First-principles data

r²SCAN run on Sn3GeO8 (Cmmm) finished: shear modulus = 107 GPa, E = 277 GPa
r2SCAN+rVV10 run on KBa2SrPOTe (Imm2) finished: bulk modulus = 35 GPa
r2SCAN+rVV10 run on AcBi2 (Cmce) finished: ρ_calc = 10.02 g/cm3, decomposition energy ΔEd (compound minus competing phases) = 6 meV per atom, cohesive energy = 3.83 eV atom⁻¹, Fermi-level density of states = 0.35 per eV per atom
HSE run on ZnGaSbTe (R3m) finished: calculated lowest direct bandgap = 1.31 eV
r²SCAN run on TlPb6BiNiSi6O21 (R3c) finished: cell volume per atom = 14.8 Å3/atom
r2SCAN+U run on SrMn(CO3)2 (P6_3/m) finished: net spin moment = 0.00 μB/atom
r²SCAN run on Ba3Al2ThO8 (P2_1) finished: ρ_calc = 6.31 g/cm3, decomposition energy ΔEd (compound minus competing phases) = 24 meV per atom, cohesive energy = 6.34 eV atom⁻¹
r²SCAN run on K3LiBe2F8 (P-3m1) finished: ρ_calc = 2.73 g/cm3, cohesive energy = 4.67 eV atom⁻¹
r2SCAN+rVV10 run on LiY3MgAs4 (R3m) finished: net spin moment = 0.00 μB/atom
r²SCAN run on TlCuZnI4 (I222) finished: bulk modulus = 14 GPa
r²SCAN run on CrNbO4 (chromium orthoniobate) (P2/c) finished: net spin moment = 0.00 μB/atom
HSE run on RbKHfTaON3 (Pbca) finished: calculated lowest direct bandgap = 3.25 eV
r2SCAN+rVV10 run on InGeTe (R-3m) finished: ρ_calc = 5.61 g/cm3, decomposition energy ΔEd (compound minus competing phases) = 38 meV per atom, cohesive energy = 3.32 eV atom⁻¹, Fermi-level density of states = 0.01 per eV per atom
optB86b-vdW run on In2GaTe4 (R-3m) finished: net spin moment = 0.00 μB/atom
r²SCAN run on Be2SiO4 (beryllium orthosilicate) (Pmn2_1) finished: net spin moment = 0.00 μB/atom
r2SCAN+U run on NiMnO3 (Pnma) finished: cell volume per atom = 9.1 Å3/atom
r2SCAN+rVV10 run on ordered LiW2O4I1.5Br3.5 (P-1) finished: cell volume per atom = 23.1 Å3/atom
r2SCAN+U run on VO (C2/m) finished: shear modulus = 109 GPa, E = 269 GPa
HSE run on ordered Mg0.75Zn0.25S (P3m1) finished: net spin moment = 0.00 μB/atom
r²SCAN run on BiCdO3 (R3) finished: cell volume per atom = 14.5 Å3/atom
HSE run on Cu2ZnGeTeS3 (Cm) finished: calculated energy gap = 1.13 eV
r²SCAN run on Be3WN4 (Pmn21) finished: cell volume per atom = 8.9 Å3/atom
r²SCAN run on Zn5O4S (Pnma) finished: cell volume per atom = 11.4 Å3/atom
r²SCAN run on GdNbO3 (Pca21) finished: heat of formation = -3.25 eV atom⁻¹